First-principles data

crystal; case; theory; remark; result
amorphous GaZnO_x (Ga/Zn = 1/1); "Ga atom (bonded to 4 O; 3.70 Å from the defect) at interstitial H (charge +1; as a hydroxyl; nearest metals Ga at 2.4 Å, Zn at 2.7 Å, Ga at 2.8 Å, Zn at 2.8 Å and Ga at 3.4 Å)"; r2SCAN; "such values missed their lab check; a learned potential made the glass; the sign means little, as η is near 1"; "nuclear quadrupole coupling constant C_Q of ⁷¹Ga -12.3 MHz; asymmetry parameter η of the electric field gradient tensor 0.95"
amorphous GaZnO_x (Ga/Zn = 5/1); Ga atom (bonded to 4 O at 1.79 to 1.87 Å), quenched, defect-free, sample ID 8; r2SCAN; "such values missed their lab check; a learned potential made the glass; the sign means little, as η is near 1"; "nuclear quadrupole coupling constant C_Q of ⁷¹Ga -15.1 MHz; asymmetry parameter η of the electric field gradient tensor 0.93"
Ga2O3 (amorphous); "Ga atom (neighbours O at 1.83, 1.84 and 1.94 Å; H at 1.54 Å; nearest metal Ga at 2.91 Å; 1.54 Å from the defect) at interstitial H (charge -1; as H on metal; nearest metals Ga at 1.5 Å, Ga at 2.6 Å, Ga at 3.4 Å, Ga at 3.4 Å and Ga at 3.5 Å)"; LAK on r2SCAN geometries; "such values missed their lab check; a learned potential made the glass; usually not the lowest form at this charge"; "nuclear quadrupole coupling constant C_Q of ⁷¹Ga -25.1 MHz; asymmetry parameter η of the electric field gradient tensor 0.77"
amorphous InGaO_x (In/Ga = 1/5); "Ga atom (bonded to 5 O; 3.88 Å from the defect) (the lower in coupling of 2 such) at an O vacancy (charge 0; the missing O was bonded to 3 Ga; nearest metals Ga at 1.4 Å, Ga at 1.6 Å, Ga at 2.8 Å, Ga at 3.2 Å and Ga at 3.4 Å)"; HSE06 on r2SCAN geometries; "such values missed their lab check; a learned potential made the glass"; nuclear quadrupole coupling constant C_Q of ⁷¹Ga 7.0 MHz
amorphous oxide with a metal composition of In:Ga:Zn = 1:4:1; "Ga atom (bonded to 4 O; 3.49 Å from the defect) at an O vacancy holding one H (charge -1; as H on metal; the missing O was bonded to 1 In, 1 Ga and 1 Zn; nearest metals Ga at 1.7 Å, In at 2.0 Å, Zn at 2.2 Å, Ga at 3.2 Å and Ga at 3.7 Å)"; LAK on r2SCAN geometries; "such values missed their lab check; a learned potential made the glass; metals trap two of the electrons, and in HSE06 such forms are almost never as stable as charge +1"; nuclear quadrupole coupling constant C_Q of ⁷¹Ga -14.7 MHz
amorphous GaZnO_x (Ga/Zn = 2/1); "Ga atom (bonded to 4 O; 3.66 Å from the defect) at an O vacancy holding one H (charge -1; as H on metal; the missing O was bonded to 2 Ga and 1 Zn; nearest metals Ga at 1.8 Å, Ga at 1.9 Å, Ga at 3.1 Å, Ga at 3.1 Å and Zn at 3.3 Å)"; r2SCAN; "such values missed their lab check; a learned potential made the glass; metals trap two of the electrons"; "nuclear quadrupole coupling constant C_Q of ⁷¹Ga -14.4 MHz; asymmetry parameter η of the electric field gradient tensor 0.21"